Computed values

1. Ba2Si (Fm-3m): r2SCAN+D3(BJ) (remark: without LO-TO splitting) top optical phonon 171 cm⁻¹
2. InAg (P-6m2): RPBE (remark: without LO-TO splitting) top optical phonon 138 cm⁻¹